Simulation summary

| formula | space group | system | functional | calculated minimum vertical band gap [eV] |
|---|---|---|---|---|
| orthorhombic Ge1 O8 Sn1 Ti2 | Cmm2 | lattice parameters set to Hf2SnGeO8 values | WC | 1.264 |
| cubic C5 Ge3 | P-43m | lattice parameters set to Si3C5 values | LAK | 2.253 |
| tetragonal SiS2 | I-42d | - | GW (G0W0@PBE) | 4.345 |
| BaSnZr2O6 | Pmm2 | - | PBE0@PBE | 4.889 |